polar orthorhombic (Pca21) HfO2 with Tb on 6.25% of the cation sites and compensating vacancies on 1.56% of the O sites, stress-free, one quasi-random Hf30Tb2O63 cell, uniform polarization reversal with the polar and spacer layers swapping roles by r²SCAN (remark: the same calculation in r2SCAN+rVV10 missed its lab check; another path to the same state is lower; real films switch at far lower fields) → intrinsic coercive field from the maximum slope of the switching path, forward 13.5 MV/cm, backward intrinsic coercive field (maximum-slope estimate from the switching path) 11.3 MV/cm
vacancy-compensated, anion-doped Pca2₁ HfO₂ with C on 1.56% of anion sites and 1.56% of O sites empty, uniform P → −P switching, polar ↔ spacer layer conversion, unstressed Hf₃₂CO₆₂ cell by r²SCAN (remark: the same calculation in r2SCAN+rVV10 missed its lab check; another path to the same state is lower; real films switch at far lower fields) → intrinsic coercive field from the maximum slope of the switching path, forward 12.3 MV/cm, backward intrinsic coercive field (maximum-slope estimate from the switching path) 12.0 MV/cm